LAK on r²SCAN geometries run on amorphous InGaZnO4, O atom (bonded to 1 In and 3 Zn; 3.66 Å from the defect) at an O vacancy holding two H (charge +2; as one H on metal and a hydroxyl; the missing O was bonded to 3 In and 1 Ga; nearest metals In at 2.1 Å, In at 2.2 Å, Ga at 2.3 Å, In at 2.4 Å and Ga at 3.4 Å) (remark: such values missed their lab check; a learned potential made the glass) finished: oxygen-17 quadrupolar coupling C_Q = 3.02 MHz